First-principles data

Compound, Space group, System, measured, Theory, Remark, Top optical phonon [cm-1]
SbTe5, P2/m, +3% isotropic strain within the (001) plane, -, DFT-PBEsol, without LO-TO splitting, 144
cubic perovskite strontium metasilicate, -, -, -, rigid-ion Morse (force field), without LO-TO splitting, 778
BaThRbCsS4, P2/m, -, -, DFT-r2SCAN, without LO-TO splitting, 281
ordered CuIn0.5Ga0.5S2, I-4, "ε_[110] = +0.75%, uniaxial", -, DFT-HSE06, without LO-TO splitting, 343
magnesium tin telluride (Mg3SnTe4), I-42m, -, -, DFT-PBEsol, without LO-TO splitting, 252
beta-PdBi2, -, -, -, DFT-r2SCAN, without LO-TO splitting, 95
Mg2Cd3SeTe4, R3m, +0.8% biaxial strain in the (10-10) plane, -, DFT-PBEsol, without LO-TO splitting, 293
CuPt, P4/nmm, -, -, EAM (force field), without LO-TO splitting, 247
rubidium lithium cadmium oxide (RbLiCd3O4), Cm, -, -, DFT-PBEsol, without LO-TO splitting, 502
RhInO4, P21/c, -, -, DFT-PBEsol, without LO-TO splitting, 687
iron monoboride, P-6m2, +2.25% isotropic strain within the (11-20) plane, -, DFT (LDA), without LO-TO splitting, 619
TiSnPtS6, R3, -1.2% biaxial strain in the (0001) plane, -, rVV10, without LO-TO splitting, 326
rock-salt PbSe, Fm-3m, -1.2% biaxial strain in the (110) plane, unstrained PbSe (Fm-3m): zone-centre TO phonon = 44 cm⁻¹ (300 K), PET-OMAD-S (machine-learned potential), without LO-TO splitting, 65
Mg3Cd3Zn2O8, P4mm, -, -, MACE-MPA-0 (machine-learned potential), without LO-TO splitting, 554
Hf-Nb-Au compound Hf2NbAu, P4/mmm, -, -, DFT-HSE06, without LO-TO splitting, 201
MgRaPH, P3m1, -1% isotropic strain within the (0001) plane, -, rVV10+SOC, without LO-TO splitting, 1020
Li2SbTe, Amm2, -, -, DFT-PBEsol, without LO-TO splitting, 415
Ta-Cr compound Ta4Cr, R-3m, cell parameters taken from V4Cr, -, DFT-r2SCAN, without LO-TO splitting, 344
B2NP, P3m1, "+3% biaxial strain in the (10-10) plane, other dimensions held", -, PET-OMAD-S (machine-learned potential), without LO-TO splitting, 875
NaMgAsO4, I-4, at 20 GPa, -, DFT-r2SCAN, without LO-TO splitting, 901
CsH2I, Pmmn, +1.6% biaxial strain in the (001) plane, -, DFT-r2SCAN, without LO-TO splitting, 4343
Ga3GeCN3, Pm, -, -, DFT-PBEsol, without LO-TO splitting, 736
CdPb2S3, Immm, -, -, DFT-r2SCAN, without LO-TO splitting, 235
Pb4Se3Te, Pmmm, -, -, DFT-r2SCAN, without LO-TO splitting, 131